Computed values

r2SCAN+rVV10 run on Y/P co-doped tetragonal Hf0.5Zr0.5O2 (P42/nmc) with 9.38% Y and 9.38% P on the cation sites, σ = 0, single SQS configuration, Hf13Zr13Y3P3O64 (remark: not checked against measurements; the tetragonal cell is distorted, and is tetragonal only on average) finished: VRH bulk modulus = 183 GPa, Hill shear modulus, G_H = 30 GPa
HSE06 run on polar orthorhombic (Pca21) Hf0.5Zr0.5O2 with Be on 3.12% of the cation sites and compensating vacancies on 1.56% of the O sites, stress-free, one quasi-random Zr16Hf15BeO63 cell (remark: not checked against measurements) finished: VRH bulk modulus = 203 GPa, Hill shear modulus, G_H = 104 GPa
LDA run on vacancy-compensated La-doped Pca2₁ Hf0.5Zr0.5O2, La on 18.8% of cation sites and vacancies on 4.69% of O sites, σ = 0, single SQS configuration, Hf13Zr13La6O61 (remark: not checked against measurements) finished: VRH bulk modulus = 199 GPa, Hill shear modulus, G_H = 83 GPa
r2SCAN+rVV10 run on tetragonal (P42/nmc) HfO2 with In on 6.25% of the cation sites and compensating vacancies on 1.56% of the O sites, stress-free, one quasi-random Hf30In2O63 cell (remark: not checked against measurements; the tetragonal cell is distorted, and is tetragonal only on average) finished: VRH bulk modulus = 197 GPa, Hill shear modulus, G_H = 75 GPa
PBEsol run on vacancy-compensated Fe-doped Pca2₁ ZrO2, Fe on 12.5% of cation sites and vacancies on 3.12% of O sites, σ = 0, single SQS configuration, Zr28Fe4O62 (remark: not checked against measurements) finished: VRH bulk modulus = 177 GPa, Hill shear modulus, G_H = 76 GPa
r2SCAN run on polar o-ZrO2 co-doped on the cation sublattice with Zn (3.12%) and W (3.12%), σ = 0, single SQS configuration, Zr30ZnWO64 (remark: not checked against measurements) finished: VRH bulk modulus = 183 GPa, Hill shear modulus, G_H = 98 GPa
HSE06 run on polar o-HfO2 co-doped on the cation sublattice with Lu (6.25%) and Nb (6.25%), σ = 0, single SQS configuration, Hf28Lu2Nb2O64 (remark: not checked against measurements) finished: VRH bulk modulus = 211 GPa, Hill shear modulus, G_H = 114 GPa
PBEsol run on o-Hf0.25Zr0.75O2 (Pca2₁, polar), σ = 0, single SQS configuration, Zr24Hf8O64 (remark: not checked against measurements) finished: VRH bulk modulus = 212 GPa, Hill shear modulus, G_H = 106 GPa
r2SCAN run on polar orthorhombic (Pca21) Hf0.5Zr0.5O2 with Al on 6.25% of the cation sites, compensating vacancies on 1.56% of the O sites and uncompensated vacancies on 1.56% of the O sites, stress-free, one quasi-random Hf15Zr15Al2O62 cell (remark: not checked against measurements) finished: VRH bulk modulus = 195 GPa, Hill shear modulus, G_H = 90 GPa
HSE06 run on polar orthorhombic (Pca21) ZrO2 with Sn on 3.12% of the cation sites, σ = 0, single SQS configuration, Zr31SnO64 (remark: not checked against measurements) finished: VRH bulk modulus = 195 GPa, Hill shear modulus, G_H = 106 GPa
PBEsol run on Hf0.5Zr0.5O2 (polar orthorhombic, Pca2_1) co-doped with Gd on 6.25% and Ce on 3.12% of cation sites, with charge-compensating vacancies on 1.56% of the O sublattice, σ = 0, single SQS configuration, Zr15Hf14Gd2CeO63 (remark: not checked against measurements) finished: VRH bulk modulus = 206 GPa, Hill shear modulus, G_H = 96 GPa
HSE06 run on vacancy-compensated Sm-doped Pca2₁ HfO2, Sm on 12.5% of cation sites and vacancies on 3.12% of O sites, σ = 0, single SQS configuration, Hf28Sm4O62 (remark: not checked against measurements) finished: VRH bulk modulus = 195 GPa, Hill shear modulus, G_H = 91 GPa
r2SCAN+rVV10 run on monoclinic Hf0.5Zr0.5O2 (P21/c) alloyed with C at 6.25% of the metal sites, σ = 0, single SQS configuration, Hf15Zr15C2O64 (remark: not checked against measurements) finished: VRH bulk modulus = 204 GPa, Hill shear modulus, G_H = 91 GPa
r2SCAN+rVV10 run on vacancy-compensated Sr-doped Pca2₁ Hf0.75Zr0.25O2, Sr on 3.12% of cation sites and vacancies on 1.56% of O sites, σ = 0, single SQS configuration, Hf23Zr8SrO63 (remark: not checked against measurements) finished: VRH bulk modulus = 213 GPa, Hill shear modulus, G_H = 110 GPa
r2SCAN run on polar o-Hf0.5Zr0.5O2 co-doped on the cation sublattice with Mg (3.12%) and W (3.12%), σ = 0, single SQS configuration, Hf15Zr15MgWO64 (remark: not checked against measurements) finished: VRH bulk modulus = 194 GPa, Hill shear modulus, G_H = 106 GPa
r2SCAN+rVV10 run on polar orthorhombic HfO2 doped with 6.25% Sc (cation-site basis) with both compensating (1.56%) and uncompensated (1.56%) vacancies on the O sites, σ = 0, single SQS configuration, Hf30Sc2O62 (remark: not checked against measurements) finished: VRH bulk modulus = 221 GPa, Hill shear modulus, G_H = 111 GPa
LDA run on vacancy-compensated Mn-doped Pca2₁ HfO2, Mn on 6.25% of cation sites and vacancies on 3.12% of O sites, σ = 0, single SQS configuration, Hf30Mn2O62 (remark: not checked against measurements) finished: VRH bulk modulus = 220 GPa, Hill shear modulus, G_H = 104 GPa
r2SCAN+rVV10 run on O-deficient, Pb-doped monoclinic Hf0.5Zr0.5O2 (P21/c), 9.38% of cation sites holding Pb and 4.69% of O sites empty for charge neutrality, σ = 0, single SQS configuration, Zr15Hf14Pb3O61 (remark: not checked against measurements) finished: VRH bulk modulus = 163 GPa, Hill shear modulus, G_H = 69 GPa
PBEsol run on vacancy-compensated Ni-doped Pca2₁ ZrO2, Ni on 6.25% of cation sites and vacancies on 3.12% of O sites, σ = 0, single SQS configuration, Zr30Ni2O62 (remark: not checked against measurements) finished: VRH bulk modulus = 194 GPa, Hill shear modulus, G_H = 85 GPa
LDA run on polar o-HfO2 co-doped on the cation sublattice with La (3.12%) and Ta (3.12%), σ = 0, single SQS configuration, Hf30LaTaO64 (remark: not checked against measurements) finished: VRH bulk modulus = 232 GPa, Hill shear modulus, G_H = 116 GPa
PBEsol run on ZrO2 (polar orthorhombic, Pca2_1) co-doped with Ga on 3.12% and Sc on 3.12% of cation sites, with charge-compensating vacancies on 1.56% of the O sublattice, σ = 0, single SQS configuration, Zr30GaScO63 (remark: not checked against measurements) finished: VRH bulk modulus = 201 GPa, Hill shear modulus, G_H = 93 GPa
HSE06 run on ZrO2 (polar orthorhombic, Pca2_1) co-doped with Al on 3.12% and Y on 3.12% of cation sites, with charge-compensating vacancies on 1.56% of the O sublattice, σ = 0, single SQS configuration, Zr30AlYO63 (remark: not checked against measurements) finished: VRH bulk modulus = 193 GPa, Hill shear modulus, G_H = 95 GPa
HSE06 run on polar orthorhombic (Pca21) ZrO2 with Ti on 9.38% of the cation sites, stress-free, one quasi-random Zr29Ti3O64 cell (remark: not checked against measurements) finished: VRH bulk modulus = 177 GPa, Hill shear modulus, G_H = 94 GPa
r2SCAN+rVV10 run on undoped tetragonal Hf0.25Zr0.75O2 (P42/nmc) with charge-uncompensated vacancies on 1.56% of O sites, σ = 0, single SQS configuration, Zr24Hf8O63 (remark: not checked against measurements) finished: VRH bulk modulus = 198 GPa, Hill shear modulus, G_H = 75 GPa
PBEsol run on Si-doped polar orthorhombic (Pca2_1) ZrO2 with Si on 6.25% of cation sites, the dopants filling adjacent cation planes normal to the polar phase's c axis in turn, relaxed lattice, Zr30Si2O64 simulation cell (remark: not checked against measurements) finished: VRH bulk modulus = 176 GPa, Hill shear modulus, G_H = 81 GPa
r2SCAN+rVV10 run on monoclinic (P21/c) Hf0.5Zr0.5O2 with Y on 3.12% of the cation sites, Ga on 3.12% of the cation sites and compensating vacancies on 1.56% of the O sites, stress-free, one quasi-random Hf15Zr15YGaO63 cell (remark: not checked against measurements) finished: VRH bulk modulus = 174 GPa, Hill shear modulus, G_H = 90 GPa
PBEsol run on ZrO2 (polar orthorhombic, Pca2_1) co-doped with Al on 3.12% and Ga on 3.12% of cation sites, with charge-compensating vacancies on 1.56% of the O sublattice, σ = 0, single SQS configuration, Zr30AlGaO63 (remark: not checked against measurements) finished: VRH bulk modulus = 186 GPa, Hill shear modulus, G_H = 78 GPa
r2SCAN+rVV10 run on Ge-doped, O-deficient polar orthorhombic Pca2_1 ZrO2 with Ge on 6.25% of cation sites and uncompensated vacancies on 1.56% of O sites, σ = 0, single SQS configuration, Zr30Ge2O63 (remark: not checked against measurements) finished: VRH bulk modulus = 190 GPa, Hill shear modulus, G_H = 95 GPa
r2SCAN run on polar orthorhombic (Pca21) HfO2 with Al on 6.25% of the cation sites, compensating vacancies on 1.56% of the O sites and uncompensated vacancies on 3.12% of the O sites, stress-free, one quasi-random Hf30Al2O61 cell (remark: not checked against measurements) finished: VRH bulk modulus = 212 GPa, Hill shear modulus, G_H = 101 GPa
PBEsol run on vacancy-compensated Dy-doped Pca2₁ Hf0.5Zr0.5O2, Dy on 18.8% of cation sites and vacancies on 4.69% of O sites, σ = 0, single SQS configuration, Hf13Zr13Dy6O61 (remark: not checked against measurements; the polar phase is strongly distorted; a more distorted form of the stress-free polar phase is lower; uncertain, as one strain is very soft) finished: VRH bulk modulus = 181 GPa, Hill shear modulus, G_H = 70 GPa
LDA run on charge-compensated Mo-doped polar orthorhombic HfO2 (Pca2_1) with Mo on 12.5% and vacancies on 6.25% of the cation sites, σ = 0, single SQS configuration, Hf26Mo4O64 (remark: not checked against measurements; uncertain, as one strain is very soft) finished: VRH bulk modulus = 165 GPa, Hill shear modulus, G_H = 90 GPa
r2SCAN+rVV10 run on m-ZrO2 (space group P21/c) with substitutional Al at 3.12% of cation sites and F at 1.56% of anion sites, σ = 0, single SQS configuration, Zr31AlO63F (remark: not checked against measurements) finished: VRH bulk modulus = 182 GPa, Hill shear modulus, G_H = 85 GPa